Computed values

Q: What does r2SCAN+rVV10 give for I₆Na₂RbY [R3, No. 146]?
A: The bulk modulus B is 15 GPa.